Calculated properties

With r2SCAN-D4//ωB97X-D3(BJ), we obtain for the gas-phase dissociative electron attachment e⁻ + PMe2(NEtMe) → PMe(NEtMe) + CH3⁻ (remark: not checked against measurements) a thermochemical threshold energy at 0 K of 2.78 eV.
Calculations on the gas-phase dissociative ionization e⁻ + RuH(hfac)(CO)2 → Ru(hfac)(CO)2 + H⁺ + 2 e⁻ (hfac: hexafluoroacetylacetonato) with r2SCAN-D4//ωB97X-D3(BJ) (remark: not checked against measurements) yield a thermochemical threshold energy at 0 K of 16.47 eV.
Calculations on the reaction MoFCl5(g) + e⁻ → MoCl5⁺(g) + F(g) + 2e⁻ with CCSD(T)//ωB97X-D3(BJ) (remark: not checked against measurements; some of this molecule's thresholds have a large triples correction) yield a thermochemical threshold energy at 0 K of 11.97 eV.
With CCSD(T)//ωB97X-D3(BJ), we obtain for the gas-phase dissociative electron attachment e⁻ + NiCpF → NiCp⁻ + F (remark: not checked against measurements; a ground state's spin is unsure) a thermochemical threshold energy at 0 K of 4.51 eV.